DFT results

r2SCAN+rVV10 shifted to the HSE06 gap gives CuInBr4 (P-42c, no. 112) a calculated absorption onset relative to the band gap of 0.05 eV, an absorption threshold for vertical transitions at α = 10 μm⁻¹ of 3.34 eV, a direct absorption coefficient at 589 nm of 0.00 per μm and a theoretical maximum power conversion efficiency of a 0.5 μm thick solar cell from direct absorption of 10.1 %.

r2SCAN+rVV10 shifted to the HSE06 gap predicts that RbGaSbH (P3m1, no. 156) has a calculated absorption onset relative to the band gap of 0.02 eV, an absorption threshold for vertical transitions at α = 10 μm⁻¹ of 1.88 eV, a direct absorption coefficient at 589 nm of 12 per μm and a theoretical maximum power conversion efficiency of a 0.5 μm thick solar cell from direct absorption of 31.9 %.

r2SCAN+U+rVV10 shifted to the HSE06 gap predicts that KFe2Br8 (C2/m, no. 12) has a calculated absorption onset relative to the band gap of 0.09 eV, an absorption threshold for vertical transitions at α = 10 μm⁻¹ of 1.75 eV and a theoretical maximum power conversion efficiency of a 0.5 μm thick solar cell from direct absorption of 30.1 %.

r2SCAN shifted to the HSE06 gap gives Na4CrO5 (I4) a calculated absorption onset relative to the band gap of 0.05 eV, an absorption threshold for vertical transitions at α = 10 μm⁻¹ of 3.37 eV, a direct absorption coefficient at 589 nm of 0.00 per μm and a theoretical maximum power conversion efficiency of a 0.5 μm thick solar cell from direct absorption of 6.5 %.

r2SCAN+rVV10 shifted to the HSE06 gap predicts that RaSeCl (Immm, no. 71) has a calculated absorption onset relative to the band gap of 2.24 eV, an absorption threshold for vertical transitions at α = 10 μm⁻¹ of 4.60 eV, a direct absorption coefficient at 589 nm of 0.00 per μm and a theoretical maximum power conversion efficiency of a 0.5 μm thick solar cell from direct absorption of 0.8 %.

r2SCAN+U shifted to the HSE06 gap gives Sm3Ti3O8Se2 (P21/m, no. 11) (remark: 4f levels left out) a calculated absorption onset relative to the band gap of 0.55 eV, an absorption threshold for vertical transitions at α = 10 μm⁻¹ of 3.87 eV, a direct absorption coefficient at 589 nm of 0.14 per μm and a theoretical maximum power conversion efficiency of a 0.5 μm thick solar cell from direct absorption of 14.7 %.

r2SCAN+U shifted to the HSE06 gap predicts that samarium chromate(V) (SmCrO4) (I4122, no. 98) (remark: 4f levels left out) has a calculated absorption onset relative to the band gap of 0.21 eV, an absorption threshold for vertical transitions at α = 10 μm⁻¹ of 2.40 eV, a direct absorption coefficient at 589 nm of 0.00 per μm and a theoretical maximum power conversion efficiency of a 0.5 μm thick solar cell from direct absorption of 10.0 %.

r2SCAN+rVV10 shifted to the HSE06 gap predicts that CsAsCl6 (C2/c, no. 15) has a calculated absorption onset relative to the band gap of 0.21 eV, an absorption threshold for vertical transitions at α = 10 μm⁻¹ of 3.03 eV, a direct absorption coefficient at 589 nm of 0.00 per μm and a theoretical maximum power conversion efficiency of a 0.5 μm thick solar cell from direct absorption of 7.2 %.